Computed values

CuAlBr4 (I-4) / r2SCAN+D4 / static permittivity 4.8
Hf3Se2 (I4/mmm) / r2SCAN+rVV10 / density of states within about 0.2 eV of the Fermi level 0.290 states/eV per atom